EAM (force field) gives TiMo₅PtAl (No. 25) an atomic volume of 16.4 Å³/atom.
HISS gives Fe₄CoAl₂ (No. 166) a calculated band gap of 0.00 eV.